First-principles data

BaFeSeO6 [P312] by TASK => me* 1.47 m_0
trigonal CdMgO₃Zn [P3m1, no. 156], at 5 GPa by PBEsol0 => calculated E_gap 2.65 eV
monoclinic Cu₂In [C2/c, no. 15], -1.2% biaxial strain in the (010) plane by r²SCAN => longest center-to-vertex distance in the In coordination polyhedron 2.909 Å, out-of-plane strain normal to (010) 1.296 %
trigonal FIrS [P3m1, no. 156], at 6 GPa by rVV10 => lowest zone-center optical phonon frequency (negative if imaginary) 252.9 cm^-1
chalcopyrite silver indium selenide, +1% biaxial strain in the (110) plane by r²SCANh => calculated E_gap 0.98 eV [observed: unstrained AgInSe2 (I-42d): band gap 1.23 eV (approximate value)]
cubic BaGa₄Sr [F-43m, no. 216] by GGA-PBEsol => isotropically averaged Drude plasma energy 5.451 eV, (ρλ)_avg over directions 12.03 10⁻¹⁶ Ω m², Poisson's ratio (Voigt–Reuss–Hill average) 0.218, speed of sound (longitudinal, polycrystalline) 3.827 km s⁻¹, polycrystalline shear wave velocity 2.298 km s⁻¹, Debye temperature from elastic constants 266.4 K
monoclinic AlB₂InN₄ [Pm, no. 6], -1.5% uniaxial strain along [001] by GGA-PBEsol => atomic volume 8.9 Å³ per atom
ScSeCl [F-43m] by vdW-DF-C09 => calculated E_gap 1.41 eV
monoclinic CaMg₅Se₆ [C2/m, no. 12], -1% biaxial strain in the (100) plane by r²SCAN (remark: without LO-TO splitting) => highest phonon wavenumber at q = 0 (without LO–TO splitting) 323 cm^-1
monoclinic Ge₂S₂Se₄Te [C2, no. 5], on the lattice of Sn2TeSe4S2 by mBEEF => calculated minimum direct band gap 1.080 eV
Sn3Ge4C [P3m1], +1% uniaxial strain along [0001] by GGA-PBEsol (remark: without LO-TO splitting) => highest phonon wavenumber at q = 0 (without LO–TO splitting) 554 cm^-1
Ti2Ru3Bi2 [R3m] by r²SCAN+SOC => orientationally averaged effective hole mass (harmonic average) 0.528 m_0
monoclinic GaIn₃PSb₃ [Pm, no. 6] by r²SCAN => atomic volume 31.1 Å³ per atom
In2Al2PAs3 [P3m1], +1.2% biaxial strain in the (10-10) plane by r²SCAN (remark: without LO-TO splitting) => highest phonon wavenumber at q = 0 (without LO–TO splitting) 415 cm^-1
wurtzite beryllium sulfide by PET-OMAD-S (machine-learned potential) => Debye temperature from elastic constants 700.4 K
NbAl [Fd-3m] by GGA-PBEsol (remark: without LO-TO splitting) => highest phonon wavenumber at q = 0 (without LO–TO splitting) 315 cm^-1
orthorhombic AuCaLi [Imm2, no. 44], at 4.5 GPa by r²SCAN => unit-cell parameter a 4.374 Å, cell length b 7.274 Å, c 7.557 Å, D_calc 6.740 g/cm³, mean nearest-neighbor separation 2.727 Å, shortest Li–neighbor distance in the first coordination shell 2.555 Å
tetragonal Cd₅OTe₄ [I-4m2, no. 119] by GGA-PBEsol => Debye temperature from elastic constants 148.9 K
hexagonal BGaTi [P-6m2, no. 187], +1% biaxial strain in the (0001) plane by HSE (remark: without LO-TO splitting) => highest phonon wavenumber at q = 0 (without LO–TO splitting) 615 cm^-1
HfTiTe6 [Pm] by r²SCAN+D3(BJ) => electronic DOS in a window of about ±0.4 eV centered on the Fermi energy 0.285 states/eV per atom, highest phonon frequency at q = 0 for the cell used in the calculation 258.7 cm^-1, ΔE_mix vs. P21/m HfTe₃ and P21/m TiTe₃ 3.780 meV atom⁻¹
TaSnSe4 [P2/m] by rVV10 => electronic DOS in a window of about ±0.4 eV centered on the Fermi energy 0.397 states/eV per atom
rhombohedral AlGaIn₂Sb₄ [R3m, no. 160] by SevenNet-l3i5 (machine-learned potential) => formation energy -0.12 eV atom⁻¹
RbNa2SbO4 [I-42m], +1% biaxial strain in the (001) plane by r²SCAN+D3(BJ) => calculated minimum direct band gap 3.409 eV
hexagonal IrRu₅ [P-62m, no. 189] by PET-MAD-S 1.6 (machine-learned potential) (remark: without LO-TO splitting) => highest phonon wavenumber at q = 0 (without LO–TO splitting) 240 cm^-1
tetragonal Pt₂Si₂TiZr [P-4m2, no. 115], -3% biaxial strain in the (001) plane by r²SCAN => atomic volume 17.5 Å³ per atom
hexagonal bismuth tellurobromide [P6₃mc, no. 186] by r²SCAN50 => calculated minimum direct band gap 3.566 eV [observed: BiTeBr (P3m1): smallest direct gap 0.5 eV (295 K, absorption edge)]
tetragonal BaMg₂Sb₂ [I4/mmm, no. 139] by PET-OMAD-S (machine-learned potential) => Hill-averaged shear modulus GH 17.11 GPa, Young's modulus E in the Hill approximation 44.19 GPa, single-crystal elastic constant C11 76.68 GPa, single-crystal elastic constant C12 14.23 GPa, single-crystal elastic constant C13 19.19 GPa, single-crystal elastic constant C33 59.59 GPa
TiPtNiZn [I-4m2] by PBEsol+DMFT => largest screened d-shell local moment in the paramagnetic phase 0.103 μB, largest instantaneous d-shell magnetic moment 1.622 μB, m*/m_band 1.267
orthorhombic Ge₂HfO₈Ti [Cmm2, no. 35] by HSE06+BSE => EB of the lowest-lying direct exciton 0.703 eV, BSE refractive index at 589 nm 2.230
hexagonal SeTe₂Zn₃ [P6₃mc, no. 186] by SOGGA => K0 55 GPa
monoclinic Al₃InZn [Cm, no. 8] by r²SCAN => atomic volume 19.3 Å³ per atom
cubic CMgSc₃ [Pm-3m, no. 221] by PET-OMAD-S (machine-learned potential) => Hill-averaged shear modulus GH 58.00 GPa, Young's modulus E in the Hill approximation 141.6 GPa, single-crystal elastic constant C11 171.0 GPa, single-crystal elastic constant C12 41.38 GPa, single-crystal elastic constant C44 53.86 GPa, Poisson's ratio (Voigt–Reuss–Hill average) 0.221